Within mBEEF, MnTiVSe4 [Cm, #8] (parallel (FM) spin order) is found to have a magnetic moment of 0.59 μ_B/atom.